When Sc₅GaN₆ in Pmmm (on the lattice of Sc5InN6) is calculated with BLYP, the calculated E_g is 0.48 eV. When NaLi3B2F10 in C2/m is calculated with r²SCAN, the mean electronic dielectric constant ε_∞ is 1.806 and the directionally averaged long-wavelength refractive index is 1.344. We ran r²SCAN on SrPd₂GaP in I4mm and found that its calculated density is 7.077 g/cm3, its average nearest-neighbor distance ⟨d_NN⟩ is 2.631 Å, its unit cell dimension a is 4.335 Å, its cell parameter along the c axis is 10.02 Å and its mean bond length between the Ga site and its 5 nearest neighbours is 2.533 Å. We ran r²SCAN+D3(BJ) on Pt₃TeS₅ in Cm (+1.5% uniaxial strain along [010]) and found that its atomic volume is 19.8 Å^3/atom. When Sr₃Al₂O₆ in I4/mmm (+0.8% biaxial strain in the (001) plane) is calculated with PBEsol (remark: without LO-TO splitting), the highest optical phonon frequency at Γ is 726 cm^-1. We ran HSE06 on Zr₃InB₄ in Pmmm and found that its Debye temperature from elastic constants is 556.9 K. When SrZrAu₂ in P4/mmm is calculated with PBEsol, the atomic volume is 22.8 Å^3/atom. When InGa₂Al₂As₅ in I-4m2 (-1.5% uniaxial strain along [110]) is calculated with HSE06, the unit cell dimension a is 4.054 Å, the cell parameter along the c axis is 29.05 Å, the calculated density is 4.753 g/cm3, the average nearest-neighbor distance ⟨d_NN⟩ is 2.478 Å, the shortest Ga nearest-neighbour distance is 2.462 Å and the longest center-to-vertex distance in the Ga coordination polyhedron is 2.473 Å. When K₂GeClBr₃ in Immm is calculated with BEEF-vdW, the minimum optical phonon frequency ω_min at the Γ point (imaginary modes negative) is -113.3 cm^-1. When Mo₂MnS₂Se₄ in P3m1 is calculated with PBEsol+SOC (remark: not the ground state), the DOS within ~0.2 eV of E_F is 0.324 states/eV per atom, the highest spin magnetic moment among all atomic sites is 2.391 μ_B and the max. abs. orbital moment on a single atom is 0.044 μ_B. When MgCrO4 in P21/c is calculated with r²SCAN (remark: doubtful), the hole effective mass (harmonic mean over directions) is 3.056 m₀. When RbAgCl2 in P4/nmm is calculated with PET-OMat-S (machine-learned potential) (remark: doubtful: the cell is unstable against strain in DFT), the C11 is 7.44 GPa, the C12 is 34.75 GPa, the C13 is 10.20 GPa, the C33 is 32.02 GPa and the C44 is 3.77 GPa. When K₂Te₅ in C2/m is calculated with PET-OMAD-S (machine-learned potential), the atomic volume is 35.7 Å^3/atom. When Ge₂C in I-4m2 is calculated with PBEsol, the DOS within ~0.4 eV of E_F is 0.096 states/eV per atom. We ran HISS+SOC on Ti₃Cu in Pm-3n and found that its minimum optical phonon frequency ω_min at the Γ point (imaginary modes negative) is 132.7 cm^-1. When BaAgAuS₂ in Cmme is calculated with HSE06, the atomic volume is 23.5 Å^3/atom. We ran r²SCAN+rVV10 on VCr in Pm-3m and found that its atomic volume is 12.1 Å^3/atom. When YPdAs in P6₃mc is calculated with PET-OMAD-S (machine-learned potential), the atomic volume is 19.5 Å^3/atom. When FeGaO3 in P63/mmc is calculated with r²SCAN (remark: not the ground state), the minimum optical phonon frequency ω_min at the Γ point (imaginary modes negative) is 93.40 cm^-1. We ran PET-OMat-S (machine-learned potential) on Al3N2P in Imm2 and found that its bulk elastic modulus is 137 GPa. We ran SevenNet-l3i5 (machine-learned potential) on BaAuCuZn in R3m and found that its C44 is 7.81 GPa, its Poisson's ratio (Hill) is 0.364, its polycrystalline longitudinal sound velocity is 2.954 km s⁻¹, its shear sound speed (polycrystalline) is 1.364 km s⁻¹ and its Debye temperature from elastic constants is 156.5 K. When AlB4P4Sb in I-4 is calculated with PET-OMAD-S (machine-learned potential), the Voigt–Reuss–Hill shear modulus is 88.85 GPa, the Young's modulus E in the Hill approximation is 217.0 GPa, the C11 is 235.0 GPa, the C12 is 66.30 GPa, the C13 is 85.89 GPa and the C33 is 221.2 GPa. We ran PBEsol on Pt₂CuGa in P4/mmm and found that its DOS within ~0.2 eV of E_F is 0.195 states/eV per atom and its average v_F is 5.103 10⁵ m/s. We ran HSE06 on CaScPO in Pmma and found that its highest Γ-point phonon frequency of the simulation cell is 542.3 cm^-1. We ran HSE06 on ScPdAg in Cmcm (+3% shear strain between [010] and [100]) and found that its DOS within ~0.2 eV of E_F is 0.345 states/eV per atom, its strain energy E_s is 2.710 meV atom⁻¹ and its shear stress σ_s is 1.678 GPa. When TaIrCu in Cmcm is calculated with PBEsol, the Debye temperature from elastic constants is 329.7 K. When AgBi₃S₆ in P-1 (-1.6% uniaxial strain along [010]) is calculated with optPBE-vdW, the strain energy E_s is 1.280 meV atom⁻¹ and the uniaxial stress (tension positive) is -1.005 GPa. When ErAuCu₄ in F-43m (+1.2% biaxial strain in the (001) plane) is calculated with PBEsol, the DOS within ~0.2 eV of E_F is 1.405 states/eV per atom, the spin polarization ratio near the Fermi energy is -57.00 %, the highest spin magnetic moment among all atomic sites is 2.592 μ_B, the strain energy E_s is 2.327 meV atom⁻¹ and the average in-plane normal stress (+ tensile, − compressive) is 2.034 GPa. When BiSb₇ in R3m is calculated with MACE-MPA-0 (machine-learned potential), the shear sound speed (polycrystalline) is 1.473 km s⁻¹ and the Debye temperature from elastic constants is 153.0 K. When MgAs₂O₆ in P-31m is calculated with PBEsol, the bulk elastic modulus is 144 GPa. When Na₂CuAs in Cmcm (-2% uniaxial strain along [001]) is calculated with PBEsol, the minimum optical phonon frequency ω_min at the Γ point (imaginary modes negative) is 91.70 cm^-1. We ran optB88-vdW on ScInAl2N4 in C2/m and found that its atomic volume is 10.3 Å^3/atom.